According to DFT-r2SCAN, InCoV4CaSi in P4/mbm, no. 127 has a cell volume per atom of 17.0 A^3/atom.
At the DFT-r2SCAN level, Al6Be3GeSi2N12 in Pc, no. 7 shows a mass per unit volume of 3.53 g/cm³, an energy above the lowest-energy combination of other phases of 21 meV atom⁻¹ and a cohesion energy of 5.70 eV per atom.
At the DFT-r2SCAN level, Hf2GeO2 in I4/mmm, no. 139 shows a formation energy of -2.36 eV per atom.
At the r2SCAN with spin-orbit coupling, self-consistent level, Co3Hf in R-3m, no. 166 shows a K (self-consistent r2SCAN+SOC) of 1.60 MJ/m³ and a self-consistent r2SCAN magnetic anisotropy energy per magnetic atom of 0.174 meV.
At the DFT-r2SCAN level, Al2GaScO6 in R3, no. 146 shows a mass per unit volume of 4.61 g/cm³, an energy above the lowest-energy combination of other phases of 50 meV atom⁻¹ and a cohesion energy of 6.20 eV per atom.
According to PBEsol against the same mixture relaxed again, Th4NiN4 in I4/mmm, no. 139 (compare: mixture) has a PBEsol energy relative to the mixture of competing phases of 11 meV atom⁻¹.
At the r2SCAN+rVV10 level, YRuGaSb3 in P4/nmm (no spin) shows a cell volume per atom of 23.3 A^3/atom.
At the r2SCAN+U level, Fe9F31 in P-3m1, no. 164 shows a magnetic moment of 0.00 μ_B/atom.
According to r2SCAN+U, TlFeO4C in Pbca, no. 61 has a formation energy of -1.46 eV per atom.
At the r2SCAN+rVV10 level, the (120) surface of Bi2Ag2SrBa in Pnnm, no. 58 shows a surface energy γ of 0.68 J/m^2.
At the DFT-r2SCAN level, Mg3Co4Ge3 in P4/mmm shows a magnetic moment of 0.00 μ_B/atom.
At the DFT-r2SCAN level, MoZr2GaN5 in P3, no. 143 shows a computed electronic band gap of 0.00 eV.
Measurements on Ru2Si (orthorhombic, Pnma) find a density of 9.75 g/cm³. According to DFT-r2SCAN, Ru2Si in Pnma, no. 62 (treated as non-magnetic) has a mass per unit volume of 9.81 g/cm³, a cohesion energy of 6.15 eV per atom and a total density of states (TDOS) at EF of 0.726 per eV per atom.
According to r2SCAN+rVV10, CoGeNS2 in P21/c, no. 14 has a formation energy of -0.24 eV per atom.
According to r2SCAN+U, V2HfAl2Fe2MgO12 in P1, no. 1 has a K0 of 203 GPa.
At the r2SCAN+rVV10 level, Cu3Ge2Sb5 in R-3m, no. 166 shows a cell volume per atom of 23.5 A^3/atom.